Compound, Space group, Case, Method, Remark, Result
orthorhombic TaNbNi(100) surface, Fddd, slab thickness = 5.0 Å, DFT-PBEsol, -, mean density of states in a window of roughly ±0.2 eV centred on EF 1.279 states/eV per atom
hexagonal Ga3Bi(0001) surface, P63/mmc, slab thickness = 4.6 Å, r²SCAN-L, doubtful, mean density of states in a window of roughly ±0.2 eV centred on EF 0.427 states/eV per atom
Pd8Sn, I4/mmm, "(110) surface, 5.9 Å film", DFT-r2SCAN, -, mean density of states in a window of roughly ±0.2 eV centred on EF 1.131 states/eV per atom
CsCl-type ZrCo(110) surface, -, slab thickness = 13.3 Å, DFT-PBEsol, not the ground state, mean density of states in a window of roughly ±0.2 eV centred on EF 0.981 states/eV per atom; spin polarization near the Fermi level 1.19 %; largest atomic spin magnetic moment 0.128 μB
monoclinic Ca2Cu2Ga(100) surface, C2/c, slab thickness = 13.7 Å, r²SCAN+D3(BJ), -, mean density of states in a window of roughly ±0.2 eV centred on EF 0.471 states/eV per atom
orthorhombic NbW(110) surface, Amm2, slab thickness = 8.3 Å, rev-vdW-DF2, -, mean density of states in a window of roughly ±0.2 eV centred on EF 0.893 states/eV per atom
rhombohedral CoNi2Zn, R-3m, -, DFT-PBEsol, -, mean density of states in a window of roughly ±0.2 eV centred on EF 1.055 states/eV per atom; avg. Fermi velocity vF 2.971 10⁵ m/s; spin polarization near the Fermi level -55.94 %; largest atomic spin magnetic moment 1.626 μB
InAuZrTe3, -, "(010) film, about 8 Å thick (on the ordered crystal's own axes), with Hg for the outermost In", DFT-PBEsol, -, mean density of states in a window of roughly ±0.2 eV centred on EF 0.594 states/eV per atom